Relaxed structures from a DFT study of interstitial O near the interface of amorphous HfO2 on amorphous InGaZnO4

They can include metastable forms and reference structures, such as a clean host or a free molecule. Learned potentials proposed many of the starting structures, and made any amorphous part.

A periodic cell (Ga40Hf80In40O321Zn40, charge -2), relaxed in HSE06:
521
Lattice="11 11 0 -11 11 0 0 0 26.3517" pbc="T T T"
O 6.055 8.4 0.037
O 7.92 12.059 0.038
O -4.927 8.372 0.095
O -3.111 12.015 0.051
In -9.253 9.273 0.222
In 1.755 9.285 0.222
O 4.37 5.697 0.397
O 5.2 11.09 0.446
O 4.389 16.698 0.413
O -5.808 11.056 0.456
O 3.469 8.252 0.627
Ga 0.856 4.305 0.703
O -7.528 8.259 0.678
O -0.634 5.548 0.833
Ga 0.882 15.278 0.755
O -0.607 16.467 0.793
In -1.411 2.094 0.912
In -1.478 13.124 0.901
Zn -5.726 12.982 1.018
Zn 5.184 13.02 1.035
O 0.225 7.912 1.109
O 0.35 18.883 1.069
Zn 6.957 7.375 1.456
O -3.351 9.756 1.518
O 7.589 9.791 1.511
Zn -4.007 7.446 1.576
O -2.125 18.391 1.603
O -3.819 5.369 1.693
O -3.819 16.34 1.696
In -6.103 9.535 1.807
In -1.269 9.548 1.842
In 4.945 9.543 1.786
O 0.804 10.221 1.815
In -1.334 20.525 1.817
In -9.102 11.995 1.884
In 1.867 11.996 1.937
O 1.871 16.404 1.924
O 0.754 21.234 1.86
O 0.769 2.795 1.974
O 1.836 5.329 1.956
Zn -3.649 11.575 2.118
Zn 7.265 11.607 2.054
O 0.852 13.873 2.099
Ga -1.978 16.466 2.116
Ga -1.99 5.467 2.193
In 3.658 6.588 2.157
O -7.343 13.124 2.196
O 3.621 13.125 2.242
In 3.666 17.558 2.197
O -2.203 7.395 2.27
O -4.345 13.373 2.374
O 6.627 13.421 2.354
Ga 0.674 6.742 2.465
Ga 0.709 17.764 2.48
O -1.735 3.629 2.635
O -1.634 11.745 2.58
O 9.271 11.818 2.636
O -1.75 14.593 2.586
O 5.415 7.708 2.719
O -5.619 7.714 2.774
O -7.752 10.431 2.793
O 3.31 10.364 2.784
Zn 2.955 3.76 2.88
Zn 2.797 14.737 2.936
Zn 6.155 15.193 2.932
Zn -4.82 15.162 2.955
O 2.045 7.766 3.082
O 2.021 18.81 3.175
O 4.479 4.91 3.394
O -5.124 10.823 3.398
O 5.866 10.873 3.41
O 4.446 15.84 3.454
O -0.646 17.033 3.51
O -0.518 5.891 3.611
Ga -9.279 9.606 3.553
Ga 1.793 9.551 3.591
Zn -6.735 11.915 3.702
Zn 4.201 11.891 3.738
In 0.15 3.829 3.789
Zn 8.15 13.455 3.837
O -0.76 9.245 3.895
O -0.869 20.229 3.873
O 1.339 11.391 4.028
Zn -2.878 13.58 3.997
In -0.069 14.851 3.959
O -9.788 11.538 4.083
O -3.317 17.073 4.416
O -3.341 6.004 4.549
In -1.882 7.577 4.497
In -0.745 11.296 4.546
O 2.045 4.007 4.591
In 10.181 11.313 4.569
O 1.873 15.301 4.56
In -1.87 18.571 4.636
In 5.834 7.174 4.707
In -5.181 7.217 4.761
Ga -4.11 10.409 4.842
Ga 6.839 10.393 4.855
O 3.738 6.846 4.973
O -3.69 8.672 4.991
O 7.29 8.668 4.996
O 6.78 14.292 5.021
O -4.461 14.373 4.966
O 3.737 17.865 4.956
O -0.746 2.606 5.178
O 8.179 11.687 5.231
O -2.797 11.763 5.194
O 0.077 13.197 5.282
O 2.035 9.3 5.448
O -8.925 9.422 5.429
O -7.268 12.609 5.406
O 3.683 12.818 5.368
O -1.792 14.88 5.383
In 3.754 4.844 5.507
In 3.609 15.856 5.518
Ga -3.477 15.773 5.795
Ga -3.743 4.824 5.902
Ga -7.977 8.022 6.136
In -8.995 11.577 6.083
In 1.844 11.878 6.076
Zn -5.619 13.206 6.082
Zn 5.397 13.192 6.052
Ga 3.04 7.986 6.19
O -5.216 16.634 6.237
O -5.358 5.618 6.317
O -4.982 11.09 6.329
O 5.947 11.135 6.309
O -1.039 7.466 6.431
O -0.049 10.698 6.479
O -1.069 18.483 6.547
O -0.057 21.696 6.482
O -6.236 8.493 6.734
Zn 0.432 8.786 6.705
O 4.758 8.506 6.77
Ga -0.567 14.117 6.773
Zn 0.406 19.763 6.82
Ga -0.353 3.023 6.926
Ga -3.289 11.991 7.085
Ga 7.713 12.009 7.074
O 0.098 4.726 7.423
O -2.651 4.897 7.392
Ga 4.814 10.202 7.446
O 1.843 18.417 7.388
O 3.369 4.49 7.524
O 1.852 7.397 7.452
Ga -6.112 10.167 7.467
O 3.289 15.524 7.548
O 0.012 15.734 7.525
O 0.99 1.877 7.605
Ga -1.194 6.073 7.562
O 3.079 10.802 7.643
O -2.822 16.054 7.586
Zn 5.626 6.933 7.669
Zn -5.458 6.967 7.729
O -7.866 10.699 7.709
O -1.882 13.181 7.734
O -4.576 13.251 7.71
O 6.46 13.291 7.686
Ga -1.276 17.068 7.673
O -1.81 2.174 7.751
O 0.882 12.927 7.754
Zn 1.792 5.56 8.036
Zn 1.7 16.569 8.049
O -2.555 10.608 8.063
O 8.418 10.625 8.066
In -0.609 11.432 8.398
In 10.37 11.374 8.414
O -3.835 7.3 8.7
O 7.164 7.37 8.73
O 0.59 9.561 8.836
In -3.202 3.474 8.918
In -3.238 14.487 8.92
O 0.584 20.535 8.852
O -5.258 10.417 9.046
O 5.689 10.478 9.022
Zn 2.028 2.245 9.159
Ga 4.217 4.549 9.245
O 4.51 6.462 9.21
Ga 2.359 10.062 9.201
Zn 1.976 13.287 9.215
Ga 4.177 15.55 9.244
O -0.759 6.658 9.311
In -3.434 9.208 9.258
In 7.491 9.273 9.282
Ga -8.63 9.996 9.264
O 4.494 17.442 9.262
Zn -5.508 12.402 9.447
O -0.777 17.69 9.398
Zn 5.472 12.429 9.457
O -7.079 13.694 9.557
O 3.903 13.714 9.573
Ga -0.091 8.324 10.024
O -7.378 8.905 10.026
O 3.597 8.946 9.986
O -4.933 15.51 10.031
O 6.1 15.493 9.998
O 2.422 5.38 10.082
O 2.384 16.397 10.118
Ga -0.137 19.35 10.097
O -8.844 11.469 10.287
O 2.168 11.475 10.321
O -3.843 12.99 10.285
O 7.171 12.968 10.269
O -0.911 0.914 10.378
O -0.938 11.901 10.392
In -4.686 6.611 10.545
In 6.298 6.641 10.529
Ga 3.146 7.155 10.472
Ga 3.136 18.135 10.539
O -1.993 3.968 10.599
O -1.721 8.99 10.582
O -1.761 20.069 10.608
O -2.072 14.981 10.683
Ga -1.384 5.697 10.769
Ga -1.419 16.699 10.825
O 1.349 2.757 10.942
O 1.328 13.758 11.015
O 1.378 7.867 11.052
O -4.515 8.785 11.083
O 6.437 8.832 11.1
Ga -6.086 9.844 11.103
Ga 4.856 9.877 11.103
O 1.374 18.913 11.077
O -5.969 11.67 11.299
O 5.029 11.699 11.326
In -2.697 11.707 11.369
In 8.329 11.699 11.364
Zn -10.36 11.63 11.543
Zn 0.618 11.608 11.536
Ga 1.703 4.419 11.605
O -2.837 6.428 11.607
In -7.611 12.86 11.57
In 3.366 12.859 11.596
Ga 1.688 15.428 11.648
O -2.868 17.471 11.632
Zn -4.18 14.421 11.693
Zn 6.773 14.376 11.684
O 4.52 6.749 11.838
O -0.002 5.216 11.887
O -6.468 6.743 11.867
O -0.023 16.218 11.92
O 3.465 3.926 12.178
O 3.457 14.931 12.191
In -1.131 3.262 12.464
In -2.42 8.454 12.515
In -1.13 14.25 12.493
In -2.447 19.478 12.537
O 0.302 9.957 12.57
O 0.286 20.966 12.558
O -6.75 9.434 12.797
O 4.191 9.428 12.785
Ga 4.452 5.25 12.87
Ga 1.048 8.322 12.929
O -3.074 13.185 12.907
O 7.934 13.197 12.882
Ga 4.452 16.241 12.889
O -2.911 10.518 13.002
O 8.072 10.54 13.009
Ga 1.037 19.337 12.957
O 6.17 15.539 13.147
O -0.227 1.579 13.181
O -0.229 12.566 13.206
O -4.827 15.557 13.158
O -0.619 7.491 13.339
O -8.357 12.038 13.319
O 2.001 6.714 13.449
O 2.654 12.048 13.36
O -0.634 18.506 13.351
Zn -5.462 8.291 13.514
Zn 5.508 8.303 13.484
O 1.991 17.712 13.453
O 1.141 3.926 13.59
O 1.129 14.934 13.623
Zn -3.252 5.807 13.701
Zn -3.268 16.836 13.726
O -3.762 7.649 13.824
O 7.21 7.679 13.848
Zn -0.726 10.724 13.946
Zn 10.281 10.742 13.945
O -1.616 4.626 13.979
O -1.631 15.632 13.997
Hf 0.223 5.741 14.118
Zn -7.732 10.343 14.146
Hf 0.209 16.75 14.135
Zn 3.244 10.336 14.158
Hf 1.428 2.137 14.459
Hf 1.417 13.134 14.476
Hf -3.577 11.985 14.626
Hf 7.42 11.986 14.617
O 4.251 5.543 14.703
O 1.834 8.865 14.749
O 4.254 16.54 14.717
O 1.843 19.873 14.738
O -5.344 13.273 15.078
O 5.653 13.274 15.077
Hf 2.98 7.16 15.263
O -6.288 8.225 15.337
O 4.706 8.233 15.326
Hf 2.98 18.159 15.266
O -2.036 10.897 15.381
O 8.964 10.903 15.373
Hf -5.344 15.256 15.391
Hf 5.661 15.251 15.398
O -10.332 11.328 15.502
O 0.664 11.324 15.523
O -3.66 5.202 15.657
O -4.91 10.842 15.724
O 6.094 10.846 15.719
O -2.566 13.365 15.724
O 8.438 13.371 15.706
O -3.669 16.214 15.677
O 1.643 5.682 15.817
O -8.126 13.632 15.843
O 1.639 16.693 15.828
O 0.099 2.797 15.932
O -0.799 6.021 15.904
O 2.867 13.633 15.86
O -0.805 17.025 15.922
O 0.088 13.792 15.953
O -7.652 10.76 16.055
O 3.351 10.752 16.067
Hf -1.818 4.283 16.183
Hf -1.819 15.281 16.192
Hf -6.473 12.279 16.53
Hf 4.521 12.277 16.53
Hf -0.999 1.166 16.563
Hf -1.004 12.157 16.577
Hf 1.307 9.742 16.718
Hf -9.691 9.751 16.715
Hf 5.842 9.049 16.777
Hf -5.159 9.05 16.789
O 7.511 8.045 16.937
O -3.487 8.056 16.934
O 2.399 7.864 17.139
O -0.197 8.263 17.131
O 2.404 18.874 17.137
O -0.191 19.267 17.135
O -5.619 15.276 17.328
O 5.387 15.282 17.334
Hf 0.595 6.414 17.436
Hf 1.765 3.354 17.479
Hf 1.759 14.357 17.494
Hf 0.599 17.418 17.455
O -0.119 4.342 17.646
O -0.12 15.349 17.656
O -0.522 10.604 17.814
O 10.49 10.613 17.793
O -2.695 4.62 17.944
O -5.903 7.415 17.918
O 5.096 7.416 17.904
O -5.147 12.469 18.047
O 5.846 12.474 18.045
O -2.696 15.614 17.95
Hf -1.959 8.755 18.138
Hf -4.25 17.114 18.147
Hf -1.958 19.752 18.138
Hf -4.262 6.106 18.163
O -1.67 1.967 18.291
O -1.671 12.962 18.311
O -7.525 13.284 18.259
O 3.467 13.283 18.267
O -8.742 10.27 18.35
O 2.253 10.269 18.354
O 2.099 5.151 18.543
O -5.902 9.924 18.526
O 5.105 9.923 18.519
O 7.955 10.398 18.544
O -3.046 10.397 18.56
O 2.097 16.156 18.559
O 1.035 1.989 18.659
O 1.026 12.997 18.679
Hf -7.463 8.506 19.02
Hf 3.541 8.506 19.014
O -2.878 7.185 19.202
Hf -5.768 14.214 19.155
Hf 5.217 14.214 19.161
O -2.868 18.183 19.204
Hf -1.173 3.752 19.289
O -0.416 6.143 19.309
Hf -1.168 14.747 19.298
O -0.417 17.147 19.323
Hf 9.683 11.39 19.639
O -5.17 5.286 19.695
O 1.664 7.774 19.689
Hf 6.315 11.249 19.748
Hf -1.322 11.396 19.656
Hf -8.441 11.843 19.685
Hf 2.553 11.842 19.692
O -5.173 16.297 19.682
O 1.656 18.776 19.688
Hf -4.687 11.249 19.758
O -1.014 20.038 19.947
O -1.02 8.989 19.96
O -4.163 13.5 20.192
O 6.834 13.508 20.183
Hf 1.371 5.769 20.363
O -6.444 12.264 20.372
O 4.557 12.27 20.371
Hf 1.372 16.781 20.389
O -2.375 4.754 20.507
O -2.388 15.739 20.499
O -8.007 9.918 20.615
O 3.004 9.922 20.611
O -10.46 11.179 20.609
O 0.533 11.162 20.605
O -1.284 2.179 20.739
O 0.411 4.035 20.711
O -6.757 7.585 20.66
O 4.26 7.59 20.651
O 0.404 15.047 20.725
O -1.293 13.185 20.77
O -6.825 14.818 20.784
O 4.161 14.826 20.792
Hf -1.75 6.651 20.905
O -2.893 11.158 20.924
O 8.111 11.159 20.91
Hf -1.749 17.62 20.918
Hf 0.788 9.123 21.041
Hf 0.791 20.129 21.047
O -5.012 9.905 21.441
O 6.002 9.904 21.436
O -8.722 13.002 21.385
O 2.269 12.999 21.392
Hf 4.668 5.708 21.58
Hf 4.644 16.714 21.61
O 0.151 7.01 21.737
O 0.142 18.026 21.745
Hf -3.47 3.558 21.752
Hf -3.445 14.537 21.77
Hf 0.384 2.232 21.867
O -3.071 7.806 21.863
Hf 0.383 13.254 21.896
O -3.059 18.795 21.861
O 2.543 5.92 21.966
O 2.521 16.935 22.005
Hf 4.191 9.217 22.244
O -4.506 5.211 22.272
Hf -6.826 9.209 22.257
Hf -6.863 13.318 22.317
Hf 4.128 13.325 22.321
O -4.495 16.194 22.264
Hf -3.096 9.756 22.39
Hf 7.925 9.752 22.379
O 2.079 8.671 22.588
O -0.916 9.537 22.557
O 2.068 19.679 22.604
O -0.908 20.553 22.552
O -2.071 5.579 22.83
O -6.963 11.209 22.841
O 4.047 11.217 22.83
O -2.059 16.549 22.826
O -4.829 13.416 22.89
O 6.165 13.435 22.889
O -5.92 7.376 23.087
O 5.102 7.374 23.077
O -2.269 2.864 23.231
O 4.146 4.268 23.197
O 4.136 15.278 23.21
O -2.28 13.876 23.288
O 0.61 0.806 23.442
Hf 1.525 6.948 23.437
O 0.595 11.805 23.443
O 0.407 3.38 23.52
O 0.414 14.392 23.541
Hf 1.483 17.969 23.492
Hf -3.755 6.709 23.561
Hf -3.744 17.688 23.552
O -2.48 11.088 24.006
O 8.524 11.095 23.997
O -3.745 8.748 24.102
O 7.311 8.736 24.102
Hf -1.323 4.409 24.343
O -7.732 13.1 24.296
O 3.268 13.099 24.284
Hf -0.597 10.391 24.375
Hf -1.306 15.422 24.409
Hf -0.583 21.393 24.371
O -7.039 9.251 24.504
O 3.972 9.255 24.472
O 0.089 6.003 24.57
O -4.873 11.286 24.564
O 6.135 11.298 24.552
Hf -3.671 12.959 24.582
Hf 7.34 12.972 24.557
O 0.041 17.045 24.615
O 2.948 6.319 24.67
O 2.933 17.34 24.703
O -5.104 5.835 24.877
O 0.624 8.602 24.881
Hf -6.867 11.221 24.871
Hf 4.134 11.228 24.862
O -5.115 16.811 24.869
O 0.595 19.63 24.889
Hf 1.202 2.045 24.987
Hf 1.206 13.014 25.011
Hf 3.99 4.327 25.161
O -2.494 6.344 25.218
Hf 3.971 15.332 25.177
O -2.528 17.248 25.207
Hf -6.421 7.398 25.317
Hf 4.575 7.4 25.283
O -2.811 3.622 25.54
O -2.759 14.554 25.641
O -5.45 14.049 25.746
Hf -3.721 10.001 25.791
Hf 7.281 10.024 25.767
O 5.522 14.066 25.766
O -0.174 0.773 25.916
O -0.285 3.292 25.918
Hf -0.837 7.252 25.859
O -1.691 9.218 25.889
O -0.188 11.734 25.915
O -0.244 14.239 25.946
O -1.683 20.287 25.913
O 2.236 3.677 25.98
O 2.252 14.648 26.009
Hf -0.939 18.256 25.981
O -8.61 11.352 26.115
O 2.395 11.363 26.091
Zn -4.183 15.756 26.236
Zn -4.222 4.763 26.256
